Relaxed structures from a DFT study of interstitial H near the interface of SiO2 on the polar faces of 4H-SiC (model 3)

They can include metastable forms and reference structures, such as a clean host or a free molecule. Learned potentials proposed many of the starting structures, and made any amorphous part.

A periodic cell (C182H17O124Si238, net moment 1 μB), relaxed in HSE06:
561
Lattice="10.6704 11.089 0 -11.524 11.089 0 -0.2774 0.1456 26.3739" pbc="T T T"
C 4.096 4.499 0.608
C 3.25 7.495 0.553
C 2.329 10.486 0.587
C 3.68 15.595 0.612
C 2.833 18.591 0.587
C -0.99 3.018 0.739
C 1.126 5.231 0.746
C -5.603 9.657 0.683
C 5.467 9.655 0.67
C -3.542 11.892 0.725
C 7.586 11.882 0.675
C -6.526 12.624 0.715
C 4.583 12.638 0.698
C 1.561 13.278 0.746
C -1.425 14.102 0.746
C -4.413 14.854 0.691
C 6.692 14.86 0.682
C 0.709 16.316 0.737
C 0.019 0.059 0.754
C 1.932 2.191 0.757
C -1.833 5.971 0.807
C -4.812 6.711 0.774
C 6.288 6.715 0.766
C 0.268 8.19 0.777
C 8.485 8.989 0.816
C -8.705 10.42 0.839
C -2.25 17.064 0.798
C -0.114 19.267 0.797
C -2.643 8.953 0.873
C -0.56 11.142 1.033
Si 1.98 8.734 1.231
Si 4.109 10.907 1.215
Si -7.838 13.847 1.25
Si 0.703 3.506 1.343
Si -2.27 4.246 1.334
Si 2.839 5.752 1.258
Si 4.984 7.948 1.296
Si -6.104 7.953 1.306
Si -6.93 10.891 1.288
Si 9.326 12.358 1.281
Si -4.828 13.126 1.335
Si 6.292 13.123 1.312
Si 3.285 13.863 1.275
Si 0.289 14.579 1.305
Si -2.699 15.34 1.333
Si -5.699 16.075 1.31
Si 5.401 16.074 1.31
Si 2.422 16.841 1.262
Si -0.136 6.466 1.368
Si -3.107 7.192 1.381
Si -3.953 10.187 1.4
Si 7.144 10.192 1.367
Si -1.851 12.392 1.36
Si -0.55 17.549 1.37
Si -3.518 18.301 1.351
Si 1.583 19.757 1.377
Si -1.317 20.54 1.412
Si -0.951 9.409 1.482
Si 1.142 11.628 1.508
Si -9.919 11.641 1.629
C 4.137 10.898 3.148
C 0.728 3.505 3.233
C -2.261 4.24 3.225
C 2.865 5.742 3.166
C -0.12 6.468 3.249
C -6.106 7.949 3.204
C 4.985 7.949 3.186
C 2.016 8.701 3.167
C 7.143 10.168 3.235
C -6.948 10.894 3.204
C 9.286 12.368 3.202
C -4.824 13.121 3.22
C 6.285 13.117 3.198
C -7.824 13.859 3.172
C 3.29 13.864 3.182
C 0.311 14.585 3.207
C -2.69 15.333 3.224
C -5.686 16.076 3.197
C 5.415 16.073 3.2
C 2.441 16.828 3.174
C -3.528 18.313 3.232
C -3.106 7.212 3.257
C -0.954 9.414 3.34
C -3.956 10.167 3.266
C 1.169 11.631 3.341
C -1.837 12.386 3.262
C -0.541 17.551 3.252
C 1.596 19.761 3.263
C -1.365 20.519 3.286
C -9.927 11.637 3.417
Si 2.438 4.013 3.826
Si -3.542 5.474 3.85
Si 4.563 6.225 3.824
Si 1.594 6.974 3.829
Si 6.7 8.439 3.841
Si 3.712 9.184 3.819
Si 5.844 11.392 3.824
Si 7.996 13.6 3.838
Si -6.112 14.354 3.829
Si 4.998 14.35 3.827
Si 2.016 15.097 3.822
Si -3.967 16.573 3.839
Si 4.14 17.31 3.832
Si 0.294 1.798 3.908
Si -0.548 4.743 3.861
Si -1.396 7.687 3.905
Si -4.396 8.434 3.865
Si -7.372 9.175 3.865
Si 0.753 9.899 3.917
Si -2.245 10.658 3.901
Si 8.859 10.656 3.87
Si -5.246 11.394 3.862
Si -8.198 12.143 3.89
Si 2.888 12.139 3.854
Si -0.125 12.88 3.888
Si -3.118 13.617 3.868
Si -0.971 15.824 3.852
Si 1.168 18.038 3.869
Si -1.815 18.788 3.878
Si 0.323 20.979 3.947
C 2.448 4.009 5.728
C -3.534 5.475 5.741
C 4.573 6.223 5.719
C 1.6 6.968 5.734
C 6.705 8.432 5.733
C 3.721 9.18 5.725
C 5.854 11.386 5.722
C 2.885 12.137 5.747
C 7.998 13.603 5.734
C 5.005 14.349 5.721
C -6.098 14.352 5.724
C 2.022 15.095 5.725
C -0.962 15.829 5.747
C -3.96 16.571 5.732
C 4.147 17.309 5.729
C 0.308 1.792 5.786
C -0.536 4.744 5.753
C -1.393 7.692 5.785
C -4.391 8.43 5.754
C -7.371 9.178 5.759
C 0.751 9.908 5.798
C -2.246 10.651 5.783
C 8.854 10.65 5.76
C -5.238 11.389 5.752
C -8.208 12.139 5.774
C -0.113 12.877 5.772
C -3.107 13.612 5.754
C 1.173 18.044 5.761
C -1.817 18.787 5.766
C 0.321 20.993 5.818
Si 6.284 13.111 6.342
Si -5.672 16.08 6.346
Si 0.746 3.519 6.382
Si -2.244 4.245 6.356
Si 2.873 5.732 6.36
Si -0.102 6.469 6.382
Si -3.104 7.2 6.376
Si -6.097 7.939 6.375
Si 4.997 7.944 6.354
Si 2.029 8.678 6.393
Si -0.962 9.418 6.409
Si -3.956 10.151 6.381
Si 7.139 10.153 6.359
Si -6.939 10.898 6.388
Si 4.154 10.897 6.362
Si -9.925 11.645 6.404
Si 1.174 11.644 6.392
Si -1.821 12.38 6.382
Si 9.274 12.375 6.38
Si -4.817 13.117 6.359
Si -7.797 13.869 6.369
Si 3.301 13.863 6.355
Si 0.321 14.603 6.377
Si -2.672 15.34 6.358
Si 5.426 16.075 6.351
Si 2.449 16.813 6.371
Si -0.533 17.555 6.382
Si -3.53 18.295 6.361
Si 1.602 19.761 6.41
Si -1.393 20.507 6.409
C -2.23 4.249 8.235
C 5 7.937 8.245
C 7.148 10.142 8.247
C 4.154 10.892 8.248
C -4.812 13.11 8.237
C 6.287 13.107 8.224
C -7.798 13.864 8.248
C 3.299 13.861 8.239
C -2.658 15.343 8.236
C -5.669 16.078 8.23
C 5.428 16.076 8.234
C -3.518 18.296 8.243
C 0.756 3.515 8.27
C 2.874 5.729 8.253
C -0.092 6.477 8.272
C -3.091 7.204 8.255
C -6.095 7.935 8.262
C 2.029 8.677 8.284
C -0.956 9.421 8.299
C -3.948 10.142 8.264
C -6.942 10.893 8.267
C -9.925 11.644 8.297
C 1.172 11.644 8.287
C -1.812 12.373 8.256
C 9.284 12.369 8.254
C 0.328 14.604 8.266
C 2.449 16.815 8.261
C -0.523 17.566 8.272
C 1.602 19.766 8.298
C -1.386 20.511 8.298
Si -4.373 14.846 8.83
Si 6.724 14.842 8.828
Si 2.035 2.284 8.916
Si -0.955 3.003 8.869
Si 4.145 4.493 8.879
Si 1.177 5.241 8.907
Si -1.8 5.98 8.876
Si -4.795 6.713 8.867
Si 6.301 6.717 8.856
Si 3.3 7.441 8.911
Si 0.327 8.198 8.939
Si -2.658 8.917 8.92
Si 8.437 8.918 8.912
Si -5.659 9.659 8.888
Si 5.437 9.659 8.871
Si -8.644 10.403 8.918
Si 2.452 10.403 8.906
Si -0.539 11.149 8.925
Si 10.557 11.148 8.927
Si -3.52 11.873 8.861
Si 7.576 11.871 8.853
Si -6.528 12.627 8.872
Si 4.569 12.624 8.859
Si 1.608 13.372 8.909
Si -1.382 14.095 8.87
Si 3.719 15.577 8.88
Si 0.748 16.329 8.906
Si -2.23 17.072 8.874
Si 2.874 18.528 8.921
Si -0.103 19.286 8.941
C -0.95 2.992 10.746
C -3.937 3.754 10.689
C -4.781 6.715 10.741
C -3.522 11.859 10.731
C 7.574 11.857 10.723
C 4.564 12.622 10.743
C -1.376 14.082 10.747
C -4.362 14.845 10.691
C -5.208 17.806 10.732
C -0.115 0.066 10.836
C 4.143 4.491 10.771
C 1.176 5.242 10.806
C -1.778 5.984 10.759
C 3.296 7.433 10.822
C -2.643 8.906 10.832
C 5.439 9.649 10.757
C -5.655 9.651 10.771
C -8.64 10.408 10.813
C 2.453 10.405 10.802
C -0.543 11.155 10.834
C -6.532 12.625 10.754
C -9.48 13.378 10.823
C 1.616 13.378 10.817
C 3.715 15.577 10.772
C 0.748 16.332 10.804
C -2.206 17.075 10.756
C 2.87 18.522 10.829
C -3.069 19.995 10.823
C 0.337 8.211 10.858
C -0.09 19.301 10.86
Si -2.217 4.247 11.299
Si -5.225 4.985 11.293
Si -4.803 13.111 11.275
Si 6.292 13.109 11.268
Si -2.643 15.338 11.299
Si -5.651 16.076 11.29
Si 0.738 3.517 11.404
Si -3.074 7.158 11.429
Si -6.075 7.919 11.386
Si 5.021 7.917 11.379
Si -3.943 10.141 11.386
Si 7.152 10.138 11.373
Si -6.922 10.895 11.396
Si 4.17 10.89 11.381
Si -9.917 11.65 11.434
Si 1.178 11.65 11.428
Si -1.858 12.383 11.421
Si 9.237 12.382 11.418
Si 0.311 14.607 11.402
Si -3.502 18.249 11.422
Si 2.872 5.703 11.468
Si -0.085 6.48 11.457
Si -9.047 8.699 11.49
Si 2.05 8.697 11.486
Si -0.948 9.439 11.508
Si -7.764 13.871 11.463
Si 3.332 13.867 11.458
Si 2.444 16.791 11.468
Si -0.513 17.57 11.456
Si -1.375 20.528 11.508
C -2.185 4.258 13.12
C -5.239 4.989 13.106
C -4.804 13.09 13.083
C 6.29 13.086 13.077
C -2.609 15.35 13.12
C -5.662 16.079 13.102
C 7.143 10.11 13.246
C 0.711 3.522 13.283
C -6.064 7.884 13.258
C 5.032 7.878 13.253
C -3.951 10.115 13.263
C -6.893 10.892 13.283
C 4.194 10.882 13.266
C -9.912 11.684 13.316
C 1.182 11.683 13.31
C -1.911 12.395 13.346
C 9.184 12.394 13.343
C 0.285 14.614 13.282
C -3.492 18.198 13.344
C 2.871 5.677 13.428
C -0.055 6.492 13.376
C -3.066 7.108 13.352
C -9.008 8.728 13.424
C 2.087 8.724 13.425
C -7.723 13.877 13.44
C 3.371 13.874 13.436
C 2.442 16.769 13.427
C -0.483 17.583 13.374
C -0.936 9.464 13.466
C -1.363 20.555 13.468
Si 0.241 1.799 13.83
Si -2.814 2.658 13.841
Si -4.35 8.354 13.833
Si 6.746 8.351 13.822
Si -5.182 11.434 13.788
Si 5.902 11.422 13.759
Si -0.185 12.891 13.829
Si -3.237 13.751 13.843
Si -0.579 4.765 13.877
Si -3.559 5.266 13.862
Si 4.641 6.134 13.856
Si -8.157 12.121 13.913
Si 2.937 12.115 13.904
Si -5.869 14.397 13.872
Si 5.224 14.393 13.869
Si -1.005 15.858 13.881
Si -3.983 16.358 13.859
Si 4.211 17.23 13.852
Si 2.392 3.915 14.03
Si 1.66 6.996 14.032
Si -1.378 7.687 14.002
Si -7.231 9.167 13.959
Si 3.863 9.159 13.956
Si -2.31 10.664 13.991
Si 8.781 10.662 13.982
Si 1.966 15.006 14.027
Si 1.229 18.091 14.027
Si -1.806 18.778 14
Si -10.28 10 14.064
Si 0.811 9.998 14.056
C -3.933 3.732 15.082
C -4.354 14.827 15.083
O 0.098 1.86 15.442
O 6.723 8.241 15.445
O 6.032 11.639 15.374
O -5.008 11.683 15.403
O -0.333 12.966 15.44
O -0.871 4.839 15.509
O -6.229 5.937 15.461
O 4.879 5.903 15.464
H -1.396 7.659 15.484
O -4.376 8.25 15.457
O -8.091 11.947 15.536
O 2.998 11.935 15.526
O -1.305 15.937 15.515
H -1.83 18.746 15.482
O -6.848 9.149 15.588
O 4.245 9.122 15.586
O -2.608 10.668 15.628
O 8.463 10.665 15.614
O 2.051 3.63 15.66
O 1.806 7.177 15.671
O -10.057 10.249 15.71
O 1.016 10.252 15.7
O 1.627 14.729 15.658
O 1.352 18.29 15.664
H -3.929 3.725 16.167
H -4.349 14.821 16.167
Si 7.117 11.084 16.434
Si 1.019 2.64 16.506
Si -5.526 8.745 16.48
Si 5.57 8.717 16.474
Si -3.937 11.101 16.471
Si 0.591 13.745 16.503
Si -9.104 11.263 16.593
Si 1.972 11.265 16.578
Si -0.555 4.882 17.091
Si 4.766 5.998 17.066
Si -0.992 15.986 17.1
Si 4.302 17.135 17.057
Si 1.914 6.728 17.223
Si 1.457 17.853 17.218
O -4.777 9.949 17.264
O 6.311 9.928 17.256
O -9.813 12.536 17.329
O 1.28 12.544 17.319
O 7.5 12.262 17.449
O 0.006 3.419 17.496
O 0.64 5.842 17.497
O 3.23 5.846 17.488
O -5.863 7.53 17.488
O 5.262 7.491 17.482
O -3.502 12.218 17.542
O -0.415 14.527 17.499
O 0.189 16.964 17.5
O 2.769 16.969 17.473
O 2.722 10.542 17.798
O -8.335 10.557 17.812
O -5.942 15.9 17.792
O 5.096 15.947 17.785
O -1.734 5.5 18.016
O -2.165 16.593 18.042
O 1.873 7.827 18.411
O 1.434 18.95 18.404
Si 7.196 12.738 18.938
Si -3.769 12.691 19.047
O -4.336 14.215 19.044
O 6.625 14.245 18.97
Si -5.661 15.143 19.197
Si 5.323 15.178 19.184
Si -1.438 6.274 19.435
O -0.548 7.644 19.409
Si -8.437 10.529 19.427
Si 2.599 10.538 19.41
O -0.958 18.742 19.43
Si -1.863 17.381 19.456
O -6.908 14.216 19.648
O 4.064 14.258 19.616
Si 0.952 8.204 19.701
O 6.126 11.756 19.668
Si 0.537 19.319 19.715
O -9.865 9.837 19.84
O 1.19 9.813 19.826
O -4.871 11.74 19.767
O 8.587 12.679 19.764
O -7.192 9.595 19.9
O 3.857 9.626 19.895
O -2.396 12.544 19.914
O -2.886 6.692 19.988
O -3.307 17.849 19.985
O -8.332 12.008 20.097
O 2.65 12.03 20.053
O -5.061 5.196 20.321
O -5.42 16.288 20.309
O -0.664 5.187 20.365
O -1.136 16.281 20.41
O -5.177 7.843 20.524
O 5.881 7.855 20.479
Si -4.277 6.53 20.779
Si -7.54 13.245 20.79
Si 3.435 13.272 20.751
Si -4.703 17.661 20.757
Si -6.272 8.915 21.041
Si 4.8 8.935 21.007
O 1.396 7.604 21.152
O 0.975 18.723 21.165
Si 5.871 11.688 21.276
Si -5.126 11.645 21.372
Si 8.645 12.768 21.369
Si -2.316 12.662 21.534
O 4.618 12.626 21.647
O 5.602 10.155 21.727
O -6.36 12.628 21.721
O 2.519 14.157 21.735
O -1.642 3.171 21.799
Si -0.698 4.474 21.81
O -5.472 10.121 21.782
O -8.484 14.129 21.756
O -2.051 14.213 21.843
Si -1.164 15.551 21.851
O -7.247 8.126 22.042
O 3.833 8.142 22.025
O 9.701 11.735 22.006
O 7.19 12.33 21.958
O 2.845 5.683 22.074
O -3.771 12.171 22.091
O 2.389 16.799 22.101
O -3.917 6.335 22.347
Si 2.51 7.255 22.27
O -1.179 11.794 22.304
O -4.375 17.512 22.337
Si 2.075 18.376 22.3
O 0.759 4.1 22.368
O 0.294 15.242 22.441
Si 2.352 4.23 22.594
Si 1.893 15.35 22.619
O -1.39 5.507 22.823
O -1.907 16.55 22.858
O 8.737 9.65 23.277
Si -2.794 5.964 23.435
O -2.096 9.651 23.435
Si -3.284 17.092 23.44
Si 9.493 11.072 23.456
Si -1.317 11.05 23.748
O 2.07 7.57 23.839
H 3.048 10.65 23.926
O 1.626 18.722 23.855
O -11.235 11.043 24.128
O 2.708 4.181 24.189
O 2.652 11.492 24.169
O 2.295 15.287 24.201
O -2.406 7.256 24.3
O -2.821 18.377 24.284
Si -3.449 19.826 24.433
O -3.305 4.887 24.499
O 6.469 8.594 24.549
O -4.554 8.679 24.523
Si -2.939 8.743 24.472
O 0.111 10.877 24.511
O 8.59 11.938 24.468
O -3.891 16.093 24.523
O -6.276 15.074 24.649
O 4.86 15.253 24.617
O -7.067 9.112 24.686
O 3.98 9.079 24.668
O -5.061 11.139 24.703
O 5.977 11.075 24.667
O -2.338 11.884 24.683
O 6.673 13.51 24.676
O -4.209 13.55 24.684
O 4.127 6.349 24.751
O 3.653 17.504 24.776
Si 3.214 7.667 25.035
Si 3.92 4.767 25.113
Si -7.902 7.756 25.052
Si 3.49 15.921 25.116
Si -5.652 9.699 25.2
Si 5.406 9.655 25.206
Si -3.843 12.094 25.247
Si 7.154 12.082 25.197
Si -4.769 14.945 25.214
Si 6.33 14.97 25.203
Si 1.474 11.433 25.276
Si -10.714 11.49 25.579
O 1.351 1.97 25.731
O 1.199 13.007 25.724
O 8.541 9.424 25.809
O -9.366 10.558 25.804
O -2.515 9.372 25.889
H -1.235 3.191 26.015
H 0.791 5.366 26.023
H 6.042 6.849 26.047
H -6.782 12.755 25.991
H 4.306 12.806 25.973
H -1.7 14.22 26.023
H 0.381 16.475 26.013
H -2.095 6.139 26.092
H -5.053 6.863 26.054
H -0.105 8.364 26.06
H -2.497 17.224 26.083
H -0.389 19.425 26.074
